Relaxed structures from a DFT study of these cases:
- triisobutylaluminium adsorbed on a full inhibitor layer of aniline (bound by aniline → C6H6N* + ½ H2; 5.4 per nm²) on bare Cu(111)
- the reaction Al(iBu)3 → C12H26Al* + H* (by C-H scission; Al(iBu)3 = triisobutylaluminium) at a full inhibitor layer of aniline (bound by aniline → C6H6N* + ½ H2; 5.4 per nm²) on bare Cu(111)
- the reaction [C6H5N]H* + Al(iBu)3 → [C6H5N]Al(iBu)2* + isobutane (Al(iBu)3 = triisobutylaluminium) at a full inhibitor layer of aniline (bound by aniline → C6H6N* + ½ H2; 5.4 per nm²) on bare Cu(111)
- triisobutylaluminium adsorbed on a full inhibitor layer of aniline (bound by aniline → C6H6N* + ½ H2; 5.4 per nm²), less one molecule per cell, on bare Cu(111)
- the reaction Al(iBu)3 → C12H26Al* + H* (by C-H scission; Al(iBu)3 = triisobutylaluminium) at a full inhibitor layer of aniline (bound by aniline → C6H6N* + ½ H2; 5.4 per nm²), less one molecule per cell, on bare Cu(111)
- the reaction Al(iBu)3 → Al(iBu)2* + iBu* (Al(iBu)3 = triisobutylaluminium) at a full inhibitor layer of aniline (bound by aniline → C6H6N* + ½ H2; 5.4 per nm²), less one molecule per cell, on bare Cu(111)
- the reaction [C6H5N]H* + Al(iBu)3 → [C6H5N]Al(iBu)2* + isobutane (Al(iBu)3 = triisobutylaluminium) at a full inhibitor layer of aniline (bound by aniline → C6H6N* + ½ H2; 5.4 per nm²), less one molecule per cell, on bare Cu(111)

They can include metastable forms and reference structures, such as a clean host or a free molecule. Learned potentials proposed many of the starting structures, and made any amorphous part.

A slab (AlC60Cu108H75N8), relaxed in r2SCAN+rVV10 with the first 54 atoms held:
252
Lattice="13.0813 0 0 -6.5407 11.3288 0 0 0 30" pbc="T T F"
Cu 2.907 0 6
Cu 7.267 0 6
Cu 11.628 0 6
Cu 0.727 1.259 6
Cu 5.087 1.259 6
Cu 9.448 1.259 6
Cu -1.454 2.518 6
Cu 2.907 2.518 6
Cu 7.267 2.518 6
Cu 0.727 3.776 6
Cu 5.087 3.776 6
Cu 9.448 3.776 6
Cu -1.454 5.035 6
Cu 2.907 5.035 6
Cu 7.267 5.035 6
Cu -3.634 6.294 6
Cu 0.727 6.294 6
Cu 5.087 6.294 6
Cu -1.454 7.553 6
Cu 2.907 7.553 6
Cu 7.267 7.553 6
Cu -3.634 8.811 6
Cu 0.727 8.811 6
Cu 5.087 8.811 6
Cu -5.814 10.07 6
Cu -1.453 10.07 6
Cu 2.907 10.07 6
Cu 1.454 0 8.056
Cu 5.814 0 8.056
Cu 10.174 0 8.056
Cu -0.727 1.259 8.056
Cu 3.634 1.259 8.056
Cu 7.994 1.259 8.056
Cu 1.454 2.518 8.056
Cu 5.814 2.518 8.056
Cu 10.174 2.518 8.056
Cu -0.727 3.776 8.056
Cu 3.634 3.776 8.056
Cu 7.994 3.776 8.056
Cu -2.907 5.035 8.056
Cu 1.454 5.035 8.056
Cu 5.814 5.035 8.056
Cu -0.727 6.294 8.056
Cu 3.634 6.294 8.056
Cu 7.994 6.294 8.056
Cu -2.907 7.553 8.056
Cu 1.454 7.553 8.056
Cu 5.814 7.553 8.056
Cu -5.087 8.811 8.056
Cu -0.727 8.811 8.056
Cu 3.634 8.811 8.056
Cu -2.907 10.07 8.056
Cu 1.454 10.07 8.056
Cu 5.814 10.07 8.056
Cu 8.692 0.053 10.115
Cu 6.532 1.211 10.087
Cu 10.877 1.248 10.094
Cu 2.176 1.276 10.148
Cu -0.019 2.465 10.144
Cu 4.346 2.501 10.085
Cu 8.728 2.538 10.11
Cu 6.499 3.742 10.087
Cu 10.885 3.745 10.091
Cu 2.188 3.776 10.11
Cu 0.011 5.042 10.082
Cu 4.325 5 10.134
Cu 8.738 4.997 10.112
Cu -2.232 6.259 10.096
Cu 2.188 6.317 10.126
Cu 6.556 6.273 10.08
Cu 0.028 7.546 10.127
Cu 4.362 7.537 10.077
Cu 8.723 7.54 10.149
Cu -2.189 8.783 10.064
Cu 2.173 8.81 10.079
Cu -4.348 10.05 10.115
Cu -0.027 10.05 10.126
Cu 4.381 10.04 10.065
Cu -6.516 11.319 10.093
Cu -2.228 11.304 10.121
Cu 6.534 8.744 10.158
Cu 7.239 2.44 12.038
Cu 7.232 4.935 12.017
Cu -1.446 5.001 12.038
Cu 5.111 6.248 12.048
Cu -1.441 7.476 12.027
Cu 2.919 10.18 11.98
Cu 5.115 11.303 12.044
Cu 5.084 1.198 12.059
Cu 0.711 3.741 12.056
Cu 3.016 7.667 12.127
Cu -1.554 10.019 12.125
Cu 7.268 9.993 12.067
Cu 2.835 0.052 12.209
Cu 9.448 1.305 12.227
Cu -1.424 2.513 12.154
Cu 2.964 2.597 12.175
Cu 2.845 5.152 12.181
Cu 9.434 6.195 12.207
Cu 0.701 6.286 12.24
Cu -3.609 8.778 12.177
Cu 0.78 8.794 12.173
Cu 5.148 8.804 12.236
Cu 0.709 1.214 12.29
Cu 5.117 3.728 12.26
Cu 7.283 7.426 12.262
Cu 0.693 11.308 12.259
N 10.29 2.52 13.578
H 9.824 3.424 13.559
H 7.714 4.077 13.75
N 1.884 5.974 13.839
N 3.881 8.58 13.795
N 0.514 10.028 13.782
N 1.83 0.705 13.916
N 3.969 3.268 13.86
N 8.434 6.652 13.921
N -2.674 9.265 13.909
H -0.4 9.603 13.95
H -1.727 6.718 13.984
H 3.401 9.458 14.002
H 3.519 4.143 14.123
H 2.317 6.862 14.082
H 7.087 9.645 14.114
H 5.174 0.841 14.221
H 2.294 1.562 14.21
H 0.737 3.553 14.156
H -3.064 10.146 14.237
H 5.075 6.204 14.276
H -4.33 7.543 14.293
H 11.402 0.24 14.46
H 8.331 0.868 14.659
C 7.787 4.472 14.774
C 10.706 2.238 14.88
C -1.799 7.225 14.949
C 1.548 5.356 15.039
C 8.185 5.798 14.97
C 4.263 8.062 15.033
C -2.321 8.527 15.022
C 4.924 1.384 15.136
C 4.319 2.645 15.063
C 0.968 4.084 15.084
C -5.658 10.079 15.062
C 1.041 10.234 15.069
C -5.015 11.324 15.078
C 11.263 1 15.23
C 4.859 6.803 15.164
C 8.183 0.113 15.427
H 7.173 2.597 15.592
H 10.202 4.18 15.635
C 7.49 3.607 15.817
H 0.414 8.316 15.788
C 10.574 3.197 15.897
H -0.9 5.574 15.97
C -1.368 6.545 16.078
C 0.841 9.27 16.067
H 3.578 9.782 16.121
H 6.661 8.432 16.169
C 4.019 8.797 16.204
C 7.177 9.379 16.23
C 1.892 0.506 16.338
H 0.25 2.484 16.277
C 4.028 3.29 16.277
C 0.683 3.471 16.288
H 3.541 4.255 16.252
C 1.815 5.993 16.265
C 8.275 6.231 16.332
H 2.272 6.974 16.265
C -2.493 9.072 16.317
C 5.229 0.812 16.364
H 2.393 1.462 16.39
C 5.156 6.293 16.415
H -2.955 10.045 16.413
H -0.844 11.168 16.394
C 11.602 0.717 16.543
H 5.588 5.307 16.483
H 8.352 7.301 16.515
C 8.48 0.385 16.754
H 5.473 11.077 16.782
H 8.893 1.35 17.011
C 7.557 4.03 17.133
C 10.908 2.904 17.208
C -1.426 7.152 17.35
C 7.916 5.36 17.389
C -2.034 8.424 17.442
C 1.159 9.539 17.387
C 4.343 2.72 17.499
C 0.952 4.108 17.498
C 1.523 5.375 17.471
C 4.322 8.282 17.453
C -5.534 9.898 17.468
C -4.912 11.14 17.508
C 4.949 1.47 17.556
C 11.409 1.655 17.552
Cu -3.124 5.987 17.596
C 4.89 7.018 17.574
C 1.692 10.773 17.747
H 7.25 3.368 17.932
H 10.801 3.686 17.957
H 1 8.769 18.136
H -0.838 6.741 18.16
H 4.109 8.882 18.332
H 4.098 3.263 18.407
H 0.737 3.606 18.436
H 7.698 5.779 18.364
H 1.764 5.894 18.393
H -2.107 8.925 18.404
H 7.332 9.349 18.377
H 1.93 0.25 18.454
H 5.197 1.005 18.504
H 5.123 6.601 18.548
H 11.682 1.415 18.574
H 1.928 10.994 18.783
H -2.818 5.531 19.165
H 9.095 3.195 19.385
H 7.756 7.503 19.399
H -0.351 8.008 19.69
H -1.472 3.427 19.958
H 5.958 9.027 20.157
H -0.223 5.642 20.318
C 8.84 3.263 20.445
Al -3.235 6.524 20.439
C 7.969 7.151 20.418
H 7.9 3.803 20.557
H 7.27 6.313 20.57
H 1.308 6.42 20.722
H 8.694 2.235 20.793
C -0.403 7.766 20.755
C -1.777 3.301 21
C 0.241 6.399 20.956
H -2.304 8.76 20.996
H 11.264 2.222 21.176
C 9.949 3.879 21.227
C -1.877 7.761 21.179
C 6.141 8.718 21.189
H 1.428 8.873 21.166
H -4.847 9.147 21.167
H -0.049 9.833 21.325
H 5.464 7.887 21.409
C 7.594 8.283 21.389
C 0.385 8.845 21.496
H -1.022 3.74 21.65
H 5.877 9.551 21.847
H 0.137 6.077 21.999
C 9.736 4.873 22.124
H -1.914 7.654 22.275
H 8.728 5.173 22.384
H 0.376 8.655 22.574
H -2.539 5.216 22.763
C 7.827 7.893 22.845
H -4.207 7.647 23.039
H 7.219 7.02 23.109
H 7.547 8.702 23.524

A slab (AlC54Cu108H69N7), relaxed in r2SCAN+rVV10 with the first 54 atoms held:
239
Lattice="13.0813 0 0 -6.5407 11.3288 0 0 0 30" pbc="T T F"
Cu 2.907 0 6
Cu 7.267 0 6
Cu 11.628 0 6
Cu 0.727 1.259 6
Cu 5.087 1.259 6
Cu 9.448 1.259 6
Cu -1.454 2.518 6
Cu 2.907 2.518 6
Cu 7.267 2.518 6
Cu 0.727 3.776 6
Cu 5.087 3.776 6
Cu 9.448 3.776 6
Cu -1.454 5.035 6
Cu 2.907 5.035 6
Cu 7.267 5.035 6
Cu -3.634 6.294 6
Cu 0.727 6.294 6
Cu 5.087 6.294 6
Cu -1.454 7.553 6
Cu 2.907 7.553 6
Cu 7.267 7.553 6
Cu -3.634 8.811 6
Cu 0.727 8.811 6
Cu 5.087 8.811 6
Cu -5.814 10.07 6
Cu -1.453 10.07 6
Cu 2.907 10.07 6
Cu 1.454 0 8.056
Cu 5.814 0 8.056
Cu 10.174 0 8.056
Cu -0.727 1.259 8.056
Cu 3.634 1.259 8.056
Cu 7.994 1.259 8.056
Cu 1.454 2.518 8.056
Cu 5.814 2.518 8.056
Cu 10.174 2.518 8.056
Cu -0.727 3.776 8.056
Cu 3.634 3.776 8.056
Cu 7.994 3.776 8.056
Cu -2.907 5.035 8.056
Cu 1.454 5.035 8.056
Cu 5.814 5.035 8.056
Cu -0.727 6.294 8.056
Cu 3.634 6.294 8.056
Cu 7.994 6.294 8.056
Cu -2.907 7.553 8.056
Cu 1.454 7.553 8.056
Cu 5.814 7.553 8.056
Cu -5.087 8.811 8.056
Cu -0.727 8.811 8.056
Cu 3.634 8.811 8.056
Cu -2.907 10.07 8.056
Cu 1.454 10.07 8.056
Cu 5.814 10.07 8.056
Cu 6.537 1.204 10.1
Cu 10.893 1.227 10.068
Cu 2.172 1.276 10.114
Cu -0.005 2.482 10.101
Cu 4.351 2.495 10.085
Cu 8.712 2.514 10.062
Cu 2.171 3.773 10.102
Cu 6.49 3.752 10.095
Cu 10.903 3.761 10.067
Cu 4.314 4.999 10.128
Cu 8.731 5.039 10.089
Cu 0.008 5.058 10.085
Cu -2.211 6.294 10.108
Cu 2.185 6.311 10.135
Cu 6.551 6.283 10.086
Cu 4.353 7.538 10.089
Cu -2.184 8.798 10.082
Cu 2.17 8.795 10.109
Cu 4.385 10.025 10.089
Cu -4.365 10.055 10.117
Cu -6.523 11.314 10.104
Cu -2.225 11.303 10.127
Cu 2.149 11.32 10.073
Cu -4.359 7.562 10.156
Cu 0.029 7.556 10.166
Cu 6.526 8.743 10.179
Cu -0.026 10.048 10.154
Cu 7.258 4.942 12.039
Cu 5.102 6.227 12.037
Cu 2.94 10.137 12.01
Cu 5.104 1.21 12.071
Cu 9.452 1.27 12.08
Cu 7.283 2.469 12.058
Cu 11.594 2.486 12.096
Cu 2.95 2.579 12.143
Cu 0.669 3.739 12.056
Cu 9.464 3.737 12.089
Cu -1.481 5.008 12.062
Cu -1.429 7.514 12.084
Cu 7.224 9.996 12.099
Cu 5.083 11.319 12.089
Cu 2.795 0.089 12.164
Cu 0.667 1.274 12.236
Cu 5.112 3.735 12.236
Cu 2.788 5.093 12.178
Cu -3.604 6.271 12.234
Cu 2.978 7.597 12.173
Cu -3.591 8.827 12.177
Cu -1.498 10.048 12.167
Cu 7.271 0 12.262
Cu 0.695 6.319 12.259
Cu 7.294 7.418 12.289
Cu 0.789 8.834 12.262
Cu 5.123 8.765 12.288
N 1.808 0.773 13.83
N 3.975 3.271 13.802
H 8.221 4.128 13.816
N 3.957 8.219 13.845
N -2.616 9.629 13.799
H -0.593 4.199 13.907
N 1.625 5.747 13.912
N 8.488 6.819 13.897
N 0.749 10.164 13.879
H 5.364 5.871 13.984
H -5.337 9.499 14.004
H -3.066 10.519 14.018
H 9.524 0.346 14.138
H 3.373 4.043 14.095
H 2.218 1.629 14.196
H 3.499 9.064 14.183
H -0.179 9.884 14.191
H 6.256 1.867 14.262
H 2.272 6.446 14.269
H -1.499 7.199 14.307
H -4.298 7.72 14.266
C 8.391 4.545 14.818
C -5.69 10.096 14.85
C 1.155 0.13 14.893
C -0.15 4.359 14.896
C 5.028 6.287 14.941
C 4.373 2.626 14.991
C 0.995 5.158 15.017
C 8.488 5.93 14.983
C 4.318 7.49 14.988
C -2.283 9.077 15.046
C 1.494 10.399 15.044
C 5.579 1.931 15.116
C 2.627 11.224 15.067
C -1.704 7.811 15.19
H 8.445 2.597 15.691
H -1.692 3.23 15.846
C 8.5 3.663 15.879
H 6.579 8.39 15.852
C 6.772 9.454 15.912
C -0.786 3.806 15.997
H 5.937 4.678 16.023
C 0.808 0.836 16.053
H 1.014 1.896 16.107
C 3.57 2.753 16.133
H 2.649 3.315 16.059
C 5.377 5.602 16.095
H -2.98 10.812 16.123
H 10.684 0.854 16.231
C -2.547 9.82 16.212
C 9.811 0.211 16.258
C 5.972 1.416 16.344
C 1.483 5.372 16.32
C 8.649 6.403 16.296
C 3.974 7.984 16.255
H 3.449 8.925 16.325
H 0.205 9.202 16.284
C 1.061 9.864 16.272
H 6.931 0.928 16.431
C -1.426 7.299 16.447
H 2.369 5.981 16.459
H -1.016 6.305 16.533
H 8.726 7.471 16.472
C 0.193 0.195 17.116
C 6.433 10.167 17.054
C 8.686 4.145 17.169
C -0.284 4.019 17.277
C 5.021 6.106 17.339
C 3.957 2.225 17.353
C 0.859 4.802 17.422
C 8.75 5.522 17.363
C 4.321 7.305 17.412
C 5.168 1.553 17.47
C -2.252 9.307 17.465
C 1.686 10.204 17.461
C 2.79 11.055 17.47
C -1.689 8.041 17.594
H 5.943 9.669 17.879
H -0.065 0.771 18
H 8.785 3.46 18.002
H -0.788 3.603 18.141
H 3.311 2.355 18.216
H 5.295 5.545 18.225
H -2.458 9.912 18.341
H 5.491 1.15 18.422
H 1.269 4.986 18.409
H 8.897 5.924 18.359
H 4.036 7.725 18.371
H 1.301 9.797 18.39
H 3.277 11.321 18.4
H -1.463 7.631 18.572
H 6.946 7.547 18.929
H -4.524 8.245 19.086
H 7.651 1.909 19.205
H 1.43 7.295 19.249
H 5.849 3.621 19.398
H 3.257 5.622 19.525
C 7.616 8.076 19.616
H 7.175 9.057 19.819
H 8.179 4.163 20.147
C 7.886 2.052 20.262
C 1.396 7.356 20.34
H 8.947 1.822 20.408
C 6.08 3.82 20.455
H 3.421 7.997 20.543
C 3.417 5.838 20.591
H 0.945 8.316 20.611
C 7.551 3.471 20.723
H 8.295 6.357 20.699
H 0.73 6.563 20.697
H 7.303 1.321 20.832
Al 5.355 5.604 20.885
C 2.789 7.193 20.949
C 7.822 7.323 20.926
H 5.445 3.098 20.997
H 2.864 5.041 21.112
H -3.336 8.266 21.331
C 6.466 7.063 21.608
H 5.903 8.005 21.652
C -4.299 8.1 21.826
H -4.723 9.078 22.074
C 7.905 3.636 22.198
H 8.949 3.379 22.391
H 7.746 4.662 22.54
C 2.736 7.378 22.462
H 6.637 6.795 22.663
H 2.31 8.347 22.734
H 7.283 2.977 22.813
H -4.112 7.57 22.763
H 2.114 6.6 22.916
H 3.732 7.312 22.91

A slab (AlC54Cu108H69N7), relaxed in r2SCAN+rVV10 with the first 54 atoms held:
239
Lattice="13.0813 0 0 -6.5407 11.3288 0 0 0 30" pbc="T T F"
Cu 2.907 0 6
Cu 7.267 0 6
Cu 11.628 0 6
Cu 0.727 1.259 6
Cu 5.087 1.259 6
Cu 9.448 1.259 6
Cu -1.454 2.518 6
Cu 2.907 2.518 6
Cu 7.267 2.518 6
Cu 0.727 3.776 6
Cu 5.087 3.776 6
Cu 9.448 3.776 6
Cu -1.454 5.035 6
Cu 2.907 5.035 6
Cu 7.267 5.035 6
Cu -3.634 6.294 6
Cu 0.727 6.294 6
Cu 5.087 6.294 6
Cu -1.454 7.553 6
Cu 2.907 7.553 6
Cu 7.267 7.553 6
Cu -3.634 8.811 6
Cu 0.727 8.811 6
Cu 5.087 8.811 6
Cu -5.814 10.07 6
Cu -1.453 10.07 6
Cu 2.907 10.07 6
Cu 1.454 0 8.056
Cu 5.814 0 8.056
Cu 10.174 0 8.056
Cu -0.727 1.259 8.056
Cu 3.634 1.259 8.056
Cu 7.994 1.259 8.056
Cu 1.454 2.518 8.056
Cu 5.814 2.518 8.056
Cu 10.174 2.518 8.056
Cu -0.727 3.776 8.056
Cu 3.634 3.776 8.056
Cu 7.994 3.776 8.056
Cu -2.907 5.035 8.056
Cu 1.454 5.035 8.056
Cu 5.814 5.035 8.056
Cu -0.727 6.294 8.056
Cu 3.634 6.294 8.056
Cu 7.994 6.294 8.056
Cu -2.907 7.553 8.056
Cu 1.454 7.553 8.056
Cu 5.814 7.553 8.056
Cu -5.087 8.811 8.056
Cu -0.727 8.811 8.056
Cu 3.634 8.811 8.056
Cu -2.907 10.07 8.056
Cu 1.454 10.07 8.056
Cu 5.814 10.07 8.056
Cu 6.536 1.203 10.101
Cu 10.892 1.226 10.068
Cu 2.173 1.277 10.123
Cu -0.005 2.481 10.101
Cu 4.351 2.496 10.089
Cu 8.712 2.515 10.062
Cu 2.175 3.771 10.105
Cu 6.489 3.751 10.093
Cu 10.904 3.761 10.067
Cu 4.317 5 10.131
Cu 8.732 5.039 10.086
Cu 0.011 5.056 10.083
Cu -2.208 6.294 10.104
Cu 2.188 6.311 10.132
Cu 6.55 6.283 10.085
Cu 4.355 7.537 10.092
Cu -4.359 7.564 10.15
Cu -2.182 8.8 10.079
Cu 2.173 8.793 10.112
Cu 4.385 10.024 10.09
Cu -4.364 10.058 10.114
Cu -6.525 11.315 10.099
Cu -2.227 11.305 10.13
Cu 2.149 11.32 10.073
Cu 0.032 7.557 10.159
Cu 6.524 8.743 10.174
Cu -0.025 10.049 10.155
Cu 7.258 4.944 12.034
Cu 5.107 6.23 12.044
Cu 2.942 10.134 12.012
Cu 5.102 1.212 12.074
Cu 9.451 1.272 12.079
Cu 7.28 2.47 12.054
Cu 11.593 2.487 12.095
Cu 0.673 3.733 12.054
Cu 9.466 3.74 12.09
Cu -1.475 5.008 12.061
Cu -1.422 7.517 12.076
Cu 7.225 9.997 12.085
Cu 5.081 11.317 12.087
Cu 2.786 0.091 12.179
Cu 0.657 1.266 12.243
Cu 2.956 2.576 12.16
Cu 5.108 3.743 12.243
Cu 2.8 5.09 12.177
Cu -3.596 6.277 12.217
Cu 0.701 6.319 12.243
Cu 2.989 7.6 12.179
Cu -3.59 8.829 12.169
Cu -1.497 10.052 12.167
Cu 7.271 0.004 12.264
Cu 7.296 7.419 12.279
Cu 0.795 8.836 12.262
Cu 5.129 8.762 12.3
N 3.995 3.276 13.827
H 8.225 4.137 13.792
N -2.616 9.627 13.789
N 1.756 0.753 13.854
H -0.519 4.153 13.918
N 1.678 5.746 13.873
N 8.493 6.834 13.875
N 3.986 8.188 13.867
N 0.767 10.167 13.88
H 5.398 5.843 14.038
H -5.422 9.477 14.004
H -3.083 10.505 14.022
H 9.596 0.274 14.105
H 3.372 4.024 14.131
H 2.161 1.613 14.215
H 2.307 6.465 14.225
H -4.302 7.737 14.246
H 3.524 9.034 14.2
H -0.162 9.895 14.2
H 6.381 2.086 14.271
H -1.404 7.229 14.261
C 8.449 4.553 14.785
C 1.143 0.093 14.933
C -0.057 4.329 14.895
C -5.7 10.059 14.889
C 4.423 2.617 14.996
C 1.077 5.146 14.989
C 8.534 5.939 14.953
C 5.068 6.271 14.991
C 4.353 7.472 15.02
C -2.27 9.062 15.026
C 1.521 10.402 15.039
C 2.683 11.186 15.044
C 5.686 2.023 15.108
C -1.643 7.818 15.152
H 8.607 2.604 15.641
C 8.635 3.669 15.834
H -1.569 3.199 15.893
H 6.653 8.33 15.914
C -0.669 3.791 16.017
C 6.847 9.393 15.982
C 0.851 0.778 16.122
C 3.596 2.605 16.127
H 2.641 3.111 16.078
H 5.99 4.687 16.096
H -3.049 10.743 16.128
C 9.882 0.174 16.227
H 10.781 0.779 16.186
H 1.028 1.841 16.177
C 5.42 5.606 16.158
C -2.574 9.771 16.202
C 6.096 1.447 16.3
C 1.591 5.381 16.275
C 8.729 6.408 16.261
C 4.002 7.978 16.282
H 3.465 8.911 16.338
H 0.193 9.279 16.306
C 1.074 9.906 16.277
H 7.093 1.043 16.38
H 2.47 6.002 16.39
C -1.348 7.296 16.402
H -4.288 7.476 16.438
H -0.895 6.32 16.472
C 8.867 4.15 17.117
C 0.33 0.112 17.221
C 6.599 10.078 17.165
C 3.986 1.978 17.303
C -0.154 4.041 17.286
C 8.888 5.528 17.319
C 5.244 1.393 17.399
C 0.983 4.837 17.397
C 5.067 6.124 17.4
C 4.355 7.317 17.449
C -2.271 9.246 17.448
C 2.85 11.054 17.449
C 1.716 10.243 17.458
C -1.654 8.004 17.56
H 9.026 3.461 17.938
H 6.193 9.553 18.021
H 0.129 0.674 18.129
H 3.285 1.942 18.133
H -0.643 3.641 18.166
H 5.562 0.869 18.294
H 5.352 5.604 18.308
H 9.054 5.935 18.309
H -2.524 9.821 18.332
H 1.407 5.053 18.371
H 4.065 7.746 18.403
H 1.324 9.859 18.394
H 3.355 11.315 18.372
H -1.421 7.582 18.531
H 7.115 3.388 19.108
H 3.35 4.263 19.395
H 1.233 2.94 19.544
H 4.005 0.314 20.017
H 9.279 4.604 20
C 6.93 3.158 20.165
H -1.657 9.328 20.297
H -0.019 11.205 20.323
H 2.084 1.667 20.42
H 7.578 2.297 20.387
Al 5.05 2.612 20.383
C 3.64 3.995 20.422
C 1.532 2.601 20.541
H 1.176 5.351 20.546
H 6.918 5.263 20.594
C 4.608 0.733 20.836
H 4.106 4.908 20.82
C 7.37 4.359 21.024
C 8.889 4.538 21.016
H 0.622 2.381 21.105
C -0.754 11.123 21.138
C 2.371 3.673 21.233
C -1.19 9.66 21.225
H -0.343 9 21.433
H 9.367 3.679 21.497
C 1.524 4.92 21.49
H 9.195 5.438 21.558
H 3.925 0.726 21.7
H 2.101 5.688 22.01
H -1.921 9.532 22.029
H 0.643 4.69 22.095
H 2.669 3.277 22.215
C 6.482 0.201 22.434
H 6.837 1.232 22.394
H 5.795 4.158 22.533
C 6.886 4.241 22.47
H 0.799 10.888 22.65
H 7.318 3.358 22.949
H 7.176 5.111 23.065
H 5.786 0.121 23.275
